Calculations on ZrTaC (space group Pmmn) with r2SCAN yield an interband ε2 (3 eV) of 12 and an interband ε2 (5 eV) of 10.